First-principles data

HfS2SeTeZr (Pm), -2.4% (001) biaxial strain
functional: PBE+D3(BJ)
longest S–neighbour distance in the first coordination sphere: 2.555 Å
strain perpendicular to the (001) plane: 1.152 %

C6Hf5Nb (C2/m), -1% (001) biaxial strain
functional: DFT-PBEsol
electronic density of states near the Fermi level (within about 0.4 eV): 0.189 states/eV per atom